O vacancy near the interface between amorphous Al2O3 and bixbyite In2O3(001), Al2O3 on top, at a depth of 0.0 Å in amorphous Al2O3 from interface 2 | TASK (remark: one site in one model; a metastable level in HSE06; the defect moves or rebonds away from this site; a nearby site is lower; a lower state of another sort isn't counted; the same calculation in HSE06 missed its lab check) | (+1/0) charge-transition level measured from the valence-band top of bixbyite In2O3 1.73 eV